Within r2SCAN, MnNbGe in Pnma is found to have a nearest neighbours (Mn–Ge) of 2.44 Å and a nearest neighbours (Nb–Ge) of 2.67 Å.

RuNiSc$_2$ in P4/mmm was studied in r2SCAN (remark: metallic, and in good metals electrons carry most of the heat), where its electronic thermal conductivity by Wiedemann Franz at 300 K equals 110 W/(m K), its bulk over shear modulus equals 2.05, its longitudinal sound speed equals 5.80 km/s, its transverse sound speed equals 3.15 km/s, its mean sound speed equals 3.52 km/s, its Debye temperature equals 416 K and its minimum lattice thermal conductivity equals 1.1 W/(m K).

Within r2SCAN, BiPt$_2$Y$_2$ in P4/mbm is found to have an electrons per atom (filled shells, Y 4d) of 2.0, a band centre from the Fermi level (filled shells, Y 4d) of -2.95 eV, an electrons per atom (filled shells, Pt 5d) of 9.1, a band centre from the Fermi level (filled shells, Pt 5d) of -3.28 eV, an electrons per atom (filled shells, Bi 6s) of 1.7 and a band centre from the Fermi level (filled shells, Bi 6s) of -11.26 eV.

AlAuTm in Pnma was studied in r2SCAN, where its elastic constant (C44) equals 75.5 GPa, its elastic constant (C55) equals 41.8 GPa and its elastic constant (C66) equals 47.4 GPa.

ScPSe4 in P-1 was studied in r2SCAN+rVV10 shifted to the HSE06 gap, where its computed onset above band gap equals 0.20 eV, its onset of direct absorption at 10 per μm equals 2.87 eV, its direct absorption at 589 nm equals 1.2 per μm and its efficiency of an ideal solar cell 0.5 μm thick by direct absorption equals 20.4 %.

ZrPd$_2$Te$_3$ in P2$_1$/m was studied in r2SCAN+rVV10, where its states at the Fermi level per eV per atom of its element (Pd 4d) equals 0.59, its states at the Fermi level per eV per atom of its element (Zr 4d) equals 0.54, its states at the Fermi level per eV per atom of its element (Te 5s) equals 0.013 and its states at the Fermi level per eV per atom of its element (Te 5p) equals 0.67.

Rh$_2$NiTe$_4$ in C2/m was studied in r2SCAN, where its resistivity times mean free path along worst axis equals 46.3 ×10⁻¹⁶ Ω m².

AlGeTe$_3$ in P-31m was studied in r2SCAN+rVV10, where its bulk modulus equals 29 GPa.